First-principles data

Compound & Case & Method & Remark & Result \\
\hline
interstitial H in amorphous In-Ga-Mg-O with an In:Ga:Mg atomic ratio of 1:1:1 & average of all samples & DD-PBE0 + transition-state theory with r2SCAN prefactors & a learned potential made the glass; the activation energy is too high, to judge by measurements on In-Ga-Zn oxides & log10 D (cm²/s) at 100 °C, E$_F$ at the CBM, with trapping in charge state -1 -27.3; log10 D (cm²/s) at 200 °C, E$_F$ at the CBM, with trapping in charge state -1 -21.6; log10 D (cm²/s) at 300 °C, E$_F$ at the CBM, with trapping in charge state -1 -17.9; log10 D (cm²/s) at 400 °C, E$_F$ at the CBM, with trapping in charge state -1 -15.3 \\
H_i in low-density a-InGaZnO$_4$ (ρ = 5.53 g/cm³) & model 7 (168 atoms/cell) & DD-PBE0 + transition-state theory with r2SCAN prefactors & a learned potential made the glass; the activation energy is too high, to judge by measurements & log10 D (cm²/s) at 100 °C, q = +1 -16.9; log10 D (cm²/s) at 200 °C, q = +1 -13.5; log10 D (cm²/s) at 300 °C, q = +1 -11.3; log10 D (cm²/s) at 400 °C, q = +1 -9.8 \\
interstitial hydrogen in amorphous indium tin oxide (In:Sn = 9:1) & model 3 (153 atoms/cell) & HSE06 + transition-state theory with r2SCAN prefactors & a learned potential made the glass; the activation energy is too high, to judge by measurements on In-Ga-Zn oxides & log10 D (cm²/s) at 100 °C, q = +1 -17.5; log10 D (cm²/s) at 200 °C, q = +1 -13.9; log10 D (cm²/s) at 300 °C, q = +1 -11.6; log10 D (cm²/s) at 400 °C, q = +1 -10.0 \\
interstitial H in amorphous Ga-Zn oxide (Ga:Zn = 1:2) & 156-atom sample no. 1 & HSE06 (relaxed in HSE06) + transition-state theory with r2SCAN prefactors & a learned potential made the glass; the activation energy is too high, to judge by measurements & log10 D (cm²/s) at 100 °C, E$_F$ at the CBM, with trapping in charge state -1 -17.3; log10 D (cm²/s) at 200 °C, E$_F$ at the CBM, with trapping in charge state -1 -13.9; log10 D (cm²/s) at 300 °C, E$_F$ at the CBM, with trapping in charge state -1 -11.8; log10 D (cm²/s) at 400 °C, E$_F$ at the CBM, with trapping in charge state -1 -10.3 \\